Calculated properties

Calculations on a (335)-oriented surface of TiN (Fm-3m, #225) (unreconstructed stepped surface off Ti-terminated (111), next-to-lowest-energy edge termination in PBEsol with chemical potentials midway between the pure-element limits, lowest-CN atom Ti with 3 neighbours, 0.33 extra N atoms per step period beyond the bulk and terrace stoichiometry) with LDA on rescaled PBEsol geometries (remark: not checked against measurements) yield a specific surface energy (chemical potentials midway between the pure elements' limits) of 3.88 J/m2.
With r2SCAN+rVV10, we obtain for a free-standing (01-11) film of 6 cation layers cut from hexagonal (P-3m1) La2O3 (indexed on a 3.9 × 3.9 × 6.1 Å cell, 2×1 supercell, 2 extra O per face bound as peroxide, per 55 Å² cell) (remark: not checked against measurements) a specific surface energy (mean of both faces, relative to the crystal and free O2 at 0 K) of 0.68 J/m2, an excess energy over bulk hexagonal (P-3m1) and gas-phase O2 at 0 K of 193.5 meV per cation, a reaction energy per O added to the bare film as a peroxide from O2 (negative if favourable) of -0.431 eV, a magnitude of the vacuum potential step across the slab of 0.00 eV and an ionisation potential shift relative to the clean slab (measured from the bulk valence band maximum, averaged over the two faces) of 0.93 eV.
Calculations on a free-standing (101) slab of polar orthorhombic (Pca21) Hf0.5Zr0.5O2 with 8 cation layers (P ∥ c, Hf/Zr layer-ordered, ε = +1.5% biaxial, 1 OH⁻ on the +P face and 1 H⁺ on the −P face per 38 Å²) with r2SCAN+rVV10 (remark: not checked against measurements) yield a specific surface energy (mean of both faces, relative to the equally strained crystal and free H2O at 0 K) of 1.49 J/m2, a ΔE vs. unstrained bulk monoclinic (P21/c) plus isolated H2O at 0 K of 496.0 meV per cation and an energy of the equally strained parent crystal relative to the unstrained bulk monoclinic (P21/c) phase of 55.9 meV per cation.
Calculations on a substrate-free HfO2 film 3 cation layers thick, cut parallel to the (011) plane of the non-polar Pbcn crystal (pristine surface, indexed using lattice parameters 4.9, 5.7 and 5.2 Å) with HSE06 on r2SCAN+rVV10 geometries (remark: not checked against measurements; it may have no barrier to the lower form; only metastable) yield a specific surface energy (mean of both faces) of 1.84 J/m2, a relative energy with the bulk monoclinic (P21/c) phase set to zero of 1514.5 meV per cation and a magnitude of the vacuum potential step across the slab of 0.15 eV.
With one-shot HSE06 on r2SCAN+rVV10 orbitals and geometries, we obtain for a free-standing (110) film of 4 cation layers cut from α-PbO2-type (Pbcn) TiO2 (indexed on a 4.5 × 5.5 × 4.9 Å cell, with 2 HF taken up on each face per 35 Å² cell) (remark: not checked against measurements) a specific surface energy (mean of both faces, relative to the crystal and free HF at 0 K) of -0.50 J/m2 and a total-energy change on adsorption per HF added to the pristine slab (negative if stabilizing) of -1.632 eV.
With r2SCAN on r2SCAN+rVV10 geometries, we obtain for a free-standing β-Ga2O3 (001) slab (C2/m phase) with 6 cation layers (indices based on a 12.2 × 3.0 × 5.8 Å unit cell, -2% in-plane biaxial strain, no adsorbates) (remark: not checked against measurements) a specific surface energy (mean of both faces, relative to the equally strained crystal) of 1.60 J/m2 and an energy relative to the bulk β (C2/m) phase without strain of 326.8 meV per cation.
With one-shot HSE06 on r2SCAN+rVV10 orbitals and geometries, we obtain for a slab model of the monoclinic ZrO2 (-101) surface (P21/c, free-standing, 8 cation layers) (surface loading of 3 NH3 for every 35 Å² of each face) (remark: not checked against measurements) a specific surface energy (mean of both faces, relative to the crystal and free NH3 at 0 K) of 0.41 J/m2 and a relative energy (references: bulk monoclinic P21/c and free NH3, 0 K) of 114.3 meV per cation.
Calculations on a (10-11)-oriented surface of Co (P63/mmc, #194) (unreconstructed, terrace cut so that the smaller interplanar distance is outermost) with r2SCAN+rVV10 on rescaled PBEsol geometries (remark: not checked against measurements) yield a specific surface energy of 2.84 J/m2. Measurements on Co (Fm-3m) find a mean surface energy of 1.95 J/m² (solid-vapour, near melting point).